Calculations on the reaction Si3H8(g) → Si3H7* + H* (dissociative adsorption; Si3H7 goes to the Ge rest atom and H to the Ge adatom) at an adatom and the nearest rest atom (bare Ge and bare Ge) on clean (111) surface of germanium in its 2×2 adatom reconstruction (slab model with a 1.66 nm² lateral cell) with rev-vdW-DF2//r²SCAN+rVV10 (remark: not checked against measurements) yield an adsorption energy before reaction (negative if bound) of -0.46 eV and a reaction energy (from the separated reactants to the product) of -0.88 eV.
Calculations on the reaction PH2C(CH3)3(g) → PHC(CH3)3* + H* (dissociative adsorption; PHC(CH3)3 goes to the Ga atom and H to the P atom) at two bonded surface atoms (bare Ga and bare P) on clean (110) GaP (simulation box cross-sectional area: 1.25 nm2) with rev-vdW-DF2//r²SCAN+rVV10 (remark: not checked against measurements) yield an adsorption energy before reaction (negative if bound) of -1.14 eV and a reaction energy (from the separated reactants to the product) of -0.84 eV.
With RPBE//r²SCAN+rVV10, we obtain for the reaction SiH4(g) + H* → SiH3* + H2(g) (exchange with a surface group; the molecule's Si atom gives one of its own H atoms to the leaving group, and takes the surface's) at a surface Si atom on H-covered 4H-SiC(11-20) (1.07 nm² cell) (remark: not checked against measurements) an adsorption energy before reaction (negative if bound) of 0.10 eV, a reaction energy (from the separated reactants to the separated products) of 0.50 eV, a reaction energy (from the separated reactants to the adsorbed products, before desorption) of 0.49 eV and a desorption energy of the gaseous product of 0.00 eV.
With HSE06-D3(BJ)//r²SCAN+rVV10, we obtain for the reaction SiF4(g) → SiF3* + F* (dissociative adsorption; SiF3 goes to the Si rest atom and F to the Si adatom) at an adatom and the nearest rest atom (bare Si and bare Si) on adsorbate-free Si(111)-2×2 with adatoms (simulation box cross-sectional area: 1.54 nm2) (remark: not checked against measurements) an adsorption energy before reaction (negative if bound) of -0.31 eV and a reaction energy (from the separated reactants to the product) of -1.92 eV.
With HSE06-D3(BJ)//r²SCAN+rVV10, we obtain for the ligand transfer O* + CF4 → O-CF3* + F*, which hands F to a top Y atom (originally bonded to 5 O) on pristine bixbyite Y2O3(111) surface (periodic surface cell, 1.94 nm² in area) (remark: not checked against measurements) an adsorption energy before reaction (negative if bound) of -0.31 eV.
Calculations on the reaction Zn(CH3)2(g) → ZnCH3* + CH3* (dissociative adsorption; ZnCH3 goes to the Sb atom and CH3 to the Ga atom) at two bonded surface atoms (bare Ga and bare Sb) on clean GaSb (110) facet (slab model with a 1.58 nm² lateral cell) with RPBE//r²SCAN+rVV10 (remark: not checked against measurements) yield an adsorption energy before reaction (negative if bound) of 0.33 eV and a reaction energy (from the separated reactants to the product) of -0.24 eV.
Calculations on the reaction Al(CH3)3(g) → Al(CH3)2* + CH3* (dissociative adsorption; Al(CH3)2 goes to the Al rest atom and CH3 to the Al adatom) at an adatom and the nearest rest atom (bare Al and bare Al) on clean AlN(0001)-2×2 with Al adatoms (1.00 nm² cell) with rev-vdW-DF2//r²SCAN+rVV10 (remark: not checked against measurements) yield an adsorption energy before reaction (negative if bound) of -1.87 eV.
With HSE06-D3(BJ)//r²SCAN+rVV10, we obtain for the etch step (*N)2(*NH)SiH + HF(g) → (*N)2SiHF···*NH2 (HF adding across the Si-N back bond (to *NH)) on Si-H/NH-terminated β-Si3N4(0001) at 6.0 and 6.0 nm⁻² respectively (simulation box with 1.50 nm² in-plane area) (remark: not checked against measurements) an adsorption energy before reaction (negative if bound) of -0.46 eV and a reaction energy (from the separated reactants to the product) of 0.08 eV.
With HSE06-D3(BJ)//r²SCAN+rVV10, we obtain for the ligand transfer O* + WOF4 → O-WOF3* + F*, which hands F to a top Mg atom (originally bonded to 5 O) on bare MgO(100) (1.41 nm² cell) (remark: not checked against measurements) an adsorption energy before reaction (negative if bound) of -3.00 eV and a reaction energy (from the separated reactants to the product) of -0.56 eV.
Calculations on the reaction SiH4(g) → SiH3* + H* (dissociative adsorption; SiH3 goes to the As atom and H to the Ga atom) at two top atoms that face each other across a trough (bare Ga and bare As) on clean GaAs (110) facet (slab model with a 1.35 nm² lateral cell) with rev-vdW-DF2//r²SCAN+rVV10 (remark: not checked against measurements) yield an adsorption energy before reaction (negative if bound) of -0.28 eV and a reaction energy (from the separated reactants to the product) of -0.14 eV.
With r²SCAN+rVV10, we obtain for the reaction SiCl4 → SiCl3* + Cl* (dissociative adsorption) on bare Pt(111) (1.07 nm² cell) (remark: not checked against measurements; its electronic state is in doubt) an adsorption energy before reaction (negative if bound) of -0.67 eV, a reaction energy (from the separated reactants to the product) of -1.69 eV and a reaction energy (from the separated reactants to the product, at the best site found) of -1.83 eV.
With HSE06-D3(BJ)//r²SCAN+rVV10 with a ωB97M-V cluster correction, we obtain for the reaction O-GaMe2* + glycol → O-GaMe(OCH2CH2OH)* + CH4 (co-reactant's ligand exchange; following O-H* + GaMe3 → O-GaMe2* + CH4; the grafted Ga is bonded to one O and one OH of the surface) on α-cristobalite SiO2(101) with 4.9 single silanols per nm² (1.63 nm² cell) (remark: not checked against measurements; includes a rearrangement of the surface) an adsorption energy before reaction (negative if bound) of -1.20 eV.